Computed values

Task: estimate the r2SCAN result for BaCa₃Mg₈N₈ in P-3m1.
Answer: density 3.38 g/cm³, energy above competing phases 52 meV/atom and cohesive energy 3.90 eV/atom

Task: estimate the r2SCAN result for Ti2Ga2Al5 in I4/mmm.
Answer: density 4.30 g/cm³, energy above competing phases 23 meV/atom, cohesive energy 4.04 eV/atom and states at Fermi level 0.39 per eV per atom

Q: What does r2SCAN give for Ga₂Sr₇Te₈ in R-3m?
A: The density is 4.75 g/cm³, the energy above competing phases is 123 meV/atom, the cohesive energy is 3.75 eV/atom and the states at Fermi level is 0.24 per eV per atom.

Q: What does r2SCAN give for Co₂Zn in P4₃2₁2?
A: The density is 8.55 g/cm³, the energy above competing phases is 65 meV/atom, the cohesive energy is 3.62 eV/atom and the states at Fermi level is 0.60 per eV per atom.

Q: What does r2SCAN+rVV10 give for AgCs₂I₃ in Pnma?
A: The density is 4.60 g/cm³, the energy above competing phases is -2 meV/atom and the cohesive energy is 2.79 eV/atom.

Q: What does r2SCAN+rVV10 give for As₃B₁₄P₁₁ in P3m1?
A: The density is 3.53 g/cm³, the energy above competing phases is 32 meV/atom and the cohesive energy is 5.26 eV/atom.

Task: estimate the r2SCAN result for half-Heusler LuPtSb in F-43m.
Answer: density 11.93 g/cm³, energy above competing phases -215 meV/atom and cohesive energy 5.50 eV/atom

Q: What does r2SCAN give for LiLu32O45N in P1 (no spin)?
A: The density is 9.41 g/cm³ and the cohesive energy is 7.13 eV/atom.

Q: What does r2SCAN give for C₂VW in P6₃/mmc?
A: The density is 11.16 g/cm³, the cohesive energy is 7.29 eV/atom and the states at Fermi level is 0.418 per eV per atom.

Q: What does r2SCAN give for C₄Nb₂Sc₃ in R-3m?
A: The density is 5.11 g/cm³, the energy above competing phases is 4 meV/atom, the cohesive energy is 6.89 eV/atom and the states at Fermi level is 0.16 per eV per atom.

Q: What does r2SCAN give for GeSi3C4 in I-42m?
A: The density is 3.97 g/cm³, the energy above competing phases is 94 meV/atom and the cohesive energy is 6.17 eV/atom.

Q: What does r2SCAN give for Co₇Ni in Fm-3m?
A: The density is 9.10 g/cm³, the energy above competing phases is 17 meV/atom, the cohesive energy is 4.71 eV/atom and the states at Fermi level is 0.77 per eV per atom.